Calculated properties

MACE-MPA-0 (machine-learned potential) predicts that CoTa2Ge2 [C2/m] has a bulk elastic modulus of 210 GPa.